clean Ru(0001), reaction MoO2Cl2 → MoO2Cl* + Cl* at a full inhibitor layer of acetic acid (bound by AcOH → C2H3O2* + ½ H2; 7.6 per nm²), less one molecule per cell,, at a gas pressure of 10 Pa, in a 1.57 nm² simulation cell
functional: transition-state theory on r2SCAN+rVV10
remark: not checked against measurements; from a constrained structure, not a true saddle; the adsorbed precursor is ionized, so this holds only at about one per cell; the top may be a constrained point on the way into the layer; with estimated vibrations
log10 of the forward prefactor in s⁻¹ at 400 °C, with the adsorbed state as the initial state: 12.2
lg(k/s⁻¹) for the reaction starting from the adsorbed state, 400 °C: 10.7

amorphous HfO2 with 6.7 OH per nm², reaction [C4H9S]* + HfCp2Me2 → Me* + [C4H9S]Hf(C5H5)2Me (HfCp2Me2 = bis(cyclopentadienyl)dimethylhafnium) at a full inhibitor layer of butanethiol (bound by BuSH + OH* → C4H9S* + H2O; 3.3 per nm²), less one molecule per cell,, 1.19 nm² cell, gas at 10 Pa
functional: transition-state theory on r2SCAN+rVV10
remark: not checked against measurements; an unconfirmed saddle; one patch of a glass that a learned potential made; with estimated vibrations
log10 of the forward prefactor in s⁻¹ at 250 °C, with the adsorbed state as the initial state: 11.3
lg(k/s⁻¹) for the reaction starting from the adsorbed state, 250 °C: 0.1